alpha-Al2O3, Zn_Al–H_i complex, total magnetic moment 0 μB for q = 0 and 1 μB for q = -1, metastable configuration at q = -1 by HSE06 (remark: one charge is never the lowest (negative U); one vibration describes it poorly; from an extrapolated curve; such values missed their lab check) -> Huang–Rhys factor S for relaxation in charge state -1 from the geometry of charge state 0 67